Calculated properties

Task: estimate the ωB97X-D3(BJ) result for the gas-phase oxygen transfer Rh(C2H4)2(acac) + N2O → RhO(C2H4)2(acac) + N2 (acac: acetylacetonate).
Answer: Rh-O distance (new bond in the first product) 1.72 Å, Rh-O Mayer bond order (new bond in the first product) 1.67 and Hirshfeld charge on the Rh in the first product 0.54 e

Task: estimate the r²SCAN result for a Ga atom (neighbours O at 1.81, 1.83, 1.85 and 1.88 Å; nearest metal Ga at 3.15 Å; 4.76 Å from the defect) at an O vacancy holding one H (charge 0; as H on metal; the missing O was bonded to 2 Ga and 1 Zn; nearest metals Zn at 1.6 Å, Ga at 1.9 Å, Ga at 2.7 Å, Zn at 2.8 Å and Zn at 3.6 Å) in underdense amorphous InGaZnO4 of density 5.24 g/cm³ (remark: not checked against measurements; a learned potential made the glass; this method's Ga and In couplings were 30 to 70% too small in two measured radicals; the isotropic part lacks core polarization; this form is never the stable one in HSE06).
Answer: isotropic ⁶⁹Ga hyperfine coupling 58.6 MHz, principal ⁶⁹Ga hyperfine value (smallest in size) 55.4 MHz, principal ⁶⁹Ga hyperfine value (middle in size) 56.2 MHz and principal ⁶⁹Ga hyperfine value (largest in size) 64.3 MHz

Q: What does HSE give for the (Sc_Mg + Sc_Mg) complex in rock-salt magnesium oxide (charge +1, spin 1/2, about D2h symmetry, nucleus: O with 6 Mg at 2.06 to 2.11 Å, 4.73 Å from the atom with the most spin, mean of 4 alike)?
A: The principal ¹⁷O hyperfine value (smallest in size) is -0.43 MHz, the principal ¹⁷O hyperfine value (middle in size) is -0.45 MHz, the principal ¹⁷O hyperfine value (largest in size) is -0.70 MHz and the core-polarization part of the isotropic ¹⁷O hyperfine coupling is 0.01 MHz.

Task: estimate the HSE06//r2SCAN+rVV10 result for the reaction O(surface) + 2 HF(g) → 2 F(surface) + H2O(g) on rearranged form of fluorinated rutile TiO2(110), with terminal F and bridging F, after replacing 3.5 O per nm² by 2 F each (1.15 nm² cell) (remark: not checked against measurements; a rebuilt layer, which a real surface needn't reach; sensitive to the slab's thickness).
Answer: mean reaction energy (from zero up to this coverage) -0.94 eV and mean reaction energy (from 2.6 per nm² up to this coverage) -0.87 eV

Q: What does r²SCAN give for Mg/Hf co-substituted AlN in the layered hexagonal phase, kept flat, with cation-site fractions of 8.33% and 8.33%, respectively (clamped to the wurtzite phase's (0001) plane at +3% biaxial strain, one quasi-random Al40Mg4Hf4N48 cell) (remark: not checked against measurements)?
A: The lattice constant a is 3.270 Å and the lattice constant c is 4.335 Å.

Task: estimate the DD-r2SCAN result for the (V_Si + N_C) complex in 4H-silicon carbide (on the hexagonal site of C and the quasi-cubic site of Si, net spin 1 μB at charge -2 and 0 μB at charge -3) (remark: such values missed their lab check).
Answer: emission width at 0 K (hole capture at charge -3) 0.40 eV

Q: What does RPBE ΔSCF on r2SCAN+rVV10 geometries give for a C atom (in C6H5CoO; bonded to H, 2 C and Co; one of 3 alike) of the adsorbed product of the step CoCp(CO)2 → Co(C5H5)(CO)* + CO* on bare Cu(110) (coverage 0.93 per nm²) (remark: its lab check passed, but had no case like this; the product may have lower forms)?
A: The core-level C 1s binding energy (from the Fermi level, calibrated to one measured line) is 284.57 eV.

Task: estimate the RPBE ΔSCF on r2SCAN+rVV10 geometries result for a C atom (bonded to H, O and C, and to Co of the surface) of intact adsorbed butanal on adsorbate-free Co(0001) (coverage 1.19 per nm²) (remark: its lab check passed, but had no case like this).
Answer: core-level C 1s binding energy (from the Fermi level, calibrated to one measured line) 284.76 eV

Task: estimate the LAK on r2SCAN geometries result for a Zn atom (bonded to 4 O; 2.96 Å from the defect) at an O vacancy holding one H (charge -1; as H on metal; the missing O was bonded to 4 Zn; nearest metals Zn at 1.6 Å, Zn at 1.7 Å, Zn at 1.7 Å, Zn at 2.2 Å and Zn at 3.5 Å) in amorphous Ga-Zn oxide (Ga:Zn = 1:5) (remark: such values missed their lab check; a learned potential made the glass; metals trap two of the electrons, and in HSE06 such forms are almost never as stable as charge +1).
Answer: quadrupole coupling C_Q of ⁶⁷Zn 32.5 MHz

Task: estimate the r2SCAN on r2SCAN+rVV10 geometries result for a surface Mo atom (bonded to 10 Mo, and to N of the adsorbate; 0.1 Å above the adsorbate-free surface's top heavy atom) beside intact adsorbed (3-aminopropyl)triethoxysilane on bare Mo(110) (coverage 0.65 per nm²).
Answer: Bader charge of Mo (ground state) 0.20 e and Bader charge of Mo (with the core hole, counting its charge) -0.24 e

Task: estimate the HSE06 on r2SCAN geometries result for a Zn atom (bonded to 4 O at 1.93 to 2.02 Å) (the lower in coupling of 2 such) in amorphous phase of In-Ga-Zn-O with 1:3:6 cation stoichiometry (defect-free, quenched sample 5) (remark: such values missed their lab check; a learned potential made the glass; the sign means little, as η is near 1).
Answer: quadrupole coupling C_Q of ⁶⁷Zn -10.2 MHz

Task: estimate the HSE result for the (Mg_Ga + Fe_Ga) complex in monoclinic gallium oxide (charge +1, spin 3/2, on the Ga site with 6 O at a mean 2.00 Å and the Ga site with 6 O at a mean 2.00 Å, about C1 symmetry, nucleus: Ga with 6 O at 1.92 to 2.12 Å, 3.09 Å from the atom with the most spin) (remark: the ground state is unsure).
Answer: quadrupole coupling eQVzz/h of ⁶⁹Ga 17.9 MHz, field-gradient asymmetry η 0.73, net spin on the atom (in its Voronoi cell) 0.003 electrons, net s spin on the atom (in its PAW sphere) 0.001 electrons and net p spin on the atom (in its PAW sphere) 0.002 electrons

Task: estimate the HSE result for the Au_In defect in cubic InAl3P4 (space group P-43m) (an ordered alloy).
Answer: distance from the Au atom to its nearest neighbour, P (charge +1) 2.46 Å, displacement of the Au atom from the lattice site (charge +1) 0.01 Å, distance from the Au atom to its nearest neighbour, P (charge 0) 2.40 Å, displacement of the Au atom from the lattice site (charge 0) 0.14 Å, distance from the Au atom to its nearest neighbour, P (charge -1) 2.44 Å and displacement of the Au atom from the lattice site (charge -1) 0.02 Å

Task: estimate the PBEsol + non-self-consistent spin-orbit coupling on rescaled r2SCAN geometries result for a free-standing 2.96 nm thick (101) film of Al3Hf (space group I4/mmm) (D022 structure, 33 atomic layers, both faces Al-terminated and cut 0.90 Å above the next Al layer, 300 K, current along [010]) (remark: not checked against measurements; partly reconstructed from the ideal cut).
Answer: ballistic conductance per width (Fermi level shifted by -0.2 eV) 18.2 G₀/nm, ballistic conductance per width (Fermi level shifted by -0.1 eV) 17.1 G₀/nm, ballistic conductance per width (Fermi level shifted by +0.1 eV) 14.7 G₀/nm and ballistic conductance per width (Fermi level shifted by +0.2 eV) 13.8 G₀/nm

Task: estimate the rev-vdW-DF2 result for substitutional W on the Mo site with an adjacent H adatom in freestanding single-layer 2H-MoTe2 (remark: the same atoms are lower as another defect; a lower bound, as the guest's own compounds aren't counted; not checked against measurements).
Answer: formation energy when neutral (Mo-rich, with W from bcc W and H from H2 gas) 2.17 eV and formation energy when neutral (Te-rich, with W from bcc W and H from H2 gas) 1.64 eV

Task: estimate the HISS result for C on Ga's site with added H near the interface of Si3N4 on the polar faces of GaN (3.7 Å into the GaN from interface 1, the Ga face, (0001), of GaN against Si3N4) (remark: one site in one model; shallow levels aren't counted; the passivant doesn't stay bonded at the defect).
Answer: stable charge with the Fermi level at the VBM of GaN 2 e and stable charge with the Fermi level at the CBM of GaN 0.00 e

Q: What does HSE06 on r2SCAN geometries give for an In atom (bonded to 6 O at 2.09 to 2.27 Å) in amorphous phase of In-Ga-Zn-O with 1:2:1 cation stoichiometry (defect-free, quenched sample 8) (remark: such values missed their lab check, which had only other elements; a learned potential made the glass)?
A: The quadrupole coupling C_Q of ¹¹⁵In is 148 MHz.

Q: What does RPBE on rescaled r2SCAN geometries give for a free-standing 3.07 nm thick (111) film of Al3Sc (space group Pm-3m) (13 atomic layers, with 3.5 O atoms/nm² adsorbed in an ordered layer on the top face, 300 K, current along [10-1]) (remark: not checked against measurements)?
A: The ballistic conductance per width (Fermi level shifted by -0.2 eV) is 15.4 G₀/nm, the ballistic conductance per width (Fermi level shifted by -0.1 eV) is 14.7 G₀/nm, the ballistic conductance per width (Fermi level shifted by +0.1 eV) is 13.6 G₀/nm and the ballistic conductance per width (Fermi level shifted by +0.2 eV) is 14.2 G₀/nm.

Task: estimate the HSE result for the Cu_In defect in zinc-blende indium phosphide (space group F-43m) (net spin 2 μB at charge 0 and 1 μB at charge -1) (remark: from an extrapolated curve; such barriers missed their lab check, and real ones can be far lower).
Answer: classical capture barrier from the configuration-coordinate curves (electron capture at charge 0) 2.25 eV, classical capture barrier from the configuration-coordinate curves (hole capture at charge -1) 0.07 eV and Marcus capture barrier (hole capture at charge -1) 0.05 eV

Q: What does PBEsol ΔSCF on HSE06 geometries give for a Hf atom (bonded to 6 O at 1.95 to 2.47 Å; 2.5 Å from the defect's centre; 0.6 Å into the amorphous HfO2 from the SiO2/HfO2 interface nearest the channel's upper face) at an O vacancy (charge 0; 1.6 Å into the amorphous HfO2 from the SiO2/HfO2 interface nearest the channel's upper face) in a stack of HfO2/SiO2/(001) Si heterostructure (remark: atoms' shifts narrowly missed their lab check; one small model of the interface; atoms move off their sites; the defect has rebonded away from its first site; a final state kept from drawing electrons into an empty level; the frozen core made Hf's shifts 21% too large in test molecules)?
A: The core-level Hf 4f binding-energy shift (relative to the mean line inside the amorphous HfO2 without the defect) is -0.34 eV, the initial-state part of the Hf 4f shift (relative to the mean line inside the amorphous HfO2 without the defect) is -0.40 eV and the final-state (screening) part of the Hf 4f shift (relative to the mean line inside the amorphous HfO2 without the defect) is 0.06 eV.

Task: estimate the rev-vdW-DF2 result for the reaction Ru(acac)2(CO)2* → Ru(acac)2(CO)* + CO* on Al-terminated RuAl(100) precovered with 1.9 CH3CH(CH2)CH3 per nm² (1.61 nm² cell, acac: acetylacetonate) (remark: this method missed its lab check on clean surfaces' barriers; it binds differently on the clean surface).
Answer: energy of the transition state less that on the clean surface, both relative to the gas -1.28 eV

Task: estimate the r2SCAN+rVV10 result for tetragonal (P42/nmc) HfO2 with Ce on 12.5% of the cation sites (clamped to the polar phase's (001) plane at -2% biaxial strain, in its own lowest orientation, one quasi-random Hf28Ce4O64 cell) (remark: this method missed its lab check; the tetragonal cell is distorted, and is tetragonal only on average; the cell is held, and may deform if free).
Answer: mean static permittivity (at fixed strain) 35.2, static permittivity normal to the film (at fixed strain, with its fourfold axis along the film's normal) 20.1, lowest principal static permittivity (at fixed strain) 20.0, middle principal static permittivity (at fixed strain) 35.3 and highest principal static permittivity (at fixed strain) 50.2

Q: What does r2SCAN+rVV10 give for the band of the O-H stretch of hydrogen-bonded OH bonded to two Al (the 2nd highest in wavenumber of 4 such; one mode per cell) at the reacting site after the step O-H* + (O)2HfCl2* → (O)3HfCl* + HCl (earlier: HfCl4 binds at O-H and loses Cl as HCl, then the grafted group loses Cl as HCl to another O-H) on hydroxyl-terminated α-Al2O3(0001) (15.3 μ-OH/nm²) (1.4 nm² cell) (remark: such values missed their lab check in r2SCAN+rVV10; the product may have lower forms; rough for a hydrogen-bonded group)?
A: The anharmonic wavenumber (Morse estimate) is 3564 cm-1.

Task: estimate the r2SCAN+rVV10 result for the band of the antisymmetric Pt-C stretch of CH3 bonded to Pt (mixed with the skeletal bend at CH bonded to two C and Pt; 3 modes per cell) at the reacting site after the step Pt(MeCp)Me3 → C9H15Pt* + H* (Pt(MeCp)Me3 dissociates at a C-H bond of the ring's methyl) on Ru(0001) surface with a (2×2) overlayer of O in hcp hollows at 0.25 ML coverage (1.0 nm² cell) (remark: such values missed their lab check in r2SCAN+rVV10; the product may have lower forms).
Answer: harmonic wavenumber of the band's lowest mode 549 cm-1 and harmonic wavenumber of the band's highest mode 573 cm-1

Q: What does ωB97M-V/SMD//B3LYP-D4 give for the wet-etch step in which HF and H3O⁺ in water jointly break the Ge-Si bond of the SiGe cluster model GeH(SiH3)2-SiH3 (3 further explicit waters, etchant at 1 mol/L, its parts already together, dissociative path) (remark: this method missed its lab check)?
A: The electronic energy of the reactant complex relative to the separated reactants is -21.1 kJ/mol, the electronic energy of the first transition state relative to the separated reactants (Ge-Si breaks and 2 H transfers) is 135.6 kJ/mol, the electronic energy of the intermediate relative to the separated reactants (with the bond broken and nothing in its place) is 82.8 kJ/mol, the electronic energy of the second transition state relative to the separated reactants (Ge-F forms) is 89.2 kJ/mol and the electronic energy of the product complex relative to the separated reactants is -28.9 kJ/mol.

Task: estimate the PBE0-D3(BJ)//ωB97X-D3(BJ) result for the gas-phase dissociative ionization e⁻ + Pt(vtms)(CO)2 → Pt(vtms)(CO)⁺ + CO + 2 e⁻ (vtms: vinyltrimethylsilane) (remark: not checked against measurements).
Answer: thermochemical threshold energy at 0 K 9.44 eV

Q: What does LAK with a full core hole on r2SCAN geometries give for an O atom (neighbours Ga at 1.85 Å (which has 4 O), Ga at 1.86 Å (5 O), Zn at 2.00 Å (4 O); 1.65 Å from the defect) at an O vacancy (charge +2; the missing O was bonded to 2 Ga and 1 Zn; nearest metals Zn at 1.8 Å, Ga at 2.0 Å, Ga at 2.4 Å, Ga at 3.0 Å and Zn at 3.2 Å) in amorphous GaZnO_x (Ga/Zn = 1/1) (remark: such values missed their lab check; a learned potential made the glass)?
A: The shift of the onset of the O K-edge absorption (relative to the same atom without the defect) is 0.07 eV and the shift of the centroid of the O K-edge absorption (relative to the same atom without the defect) is 0.02 eV.

Task: estimate the GGA-PBEsol result for Bi diffusion along the Cu(111)/Ti-terminated TiN(111) coincidence interface (matched at 4:3 surface cells, rotated by 30°, TiN strained by -2.4% and -2.4%) (remark: the same calculation in r2SCAN missed its lab check; an idealized interface).
Answer: activation energy including any defect formation (along [-101]) 0.98 eV, activation energy including any defect formation (along [1-21]) 0.98 eV, activation energy in the easiest direction minus the bulk's -0.58 eV and activation energy in the easiest direction minus the bulk's, plus the segregation energy -1.01 eV

Task: estimate the B2GP-PLYP-D3(BJ)//ωB97X-D3(BJ) result for the gas-phase dissociative electron attachment e⁻ + NbO(OH)(OiPr)2 → Nb(OH)(OiPr)2 + O⁻ (remark: not checked against measurements; a ground state's spin is unsure).
Answer: thermochemical threshold energy at 0 K 6.55 eV

Q: What does HSE give for the (S_O + In_Hf) complex in monoclinic hafnium oxide (space group P21/c) (in its lowest form at each charge) (remark: not checked against measurements)?
A: The lowest principal value of the elastic dipole (positive if it expands the crystal) (charge +3, Fermi level at the valence band top) is 11.0 eV, the middle principal value of the elastic dipole (positive if it expands the crystal) (charge +3, Fermi level at the valence band top) is 21.4 eV and the highest principal value of the elastic dipole (positive if it expands the crystal) (charge +3, Fermi level at the valence band top) is 31.1 eV.

Task: estimate the r2SCAN+rVV10 result for a zero-bias junction of w-Al0.67Sc0.33N(0001) with Ti-terminated TiN(111) on both sides (8 cation planes thick, ordered alloy with zigzag chains of the rarer cation, rock-salt TiN strained to fit the film, single domain, with Si in place of all the outermost cations at its top interface, polarized away from the top interface, at the interface that the polarization points toward) (remark: not checked against measurements; the electrode is strained by up to 5.6%; an interface reacted).
Answer: distance from the film's outermost cations to the electrode's first plane 2.60 Å, buckling of the electrode's first plane 0.21 Å, Bader charge of the nearer half of the electrode 0.05 e/nm², mean Bader charge of the film's outermost N -2.23 e and greatest height of the film's N beyond its outermost cations -0.54 Å

Q: What does RPBE//rev-vdW-DF2 give for *SiBr3CH3 decomposition to *SiBr3 + *CH3 over the Si-terminated (021) facet of ZrSi2 (lattice constants c < a < b) (remark: not checked against measurements)?
A: The reaction energy (each species adsorbed separately) is -0.73 eV.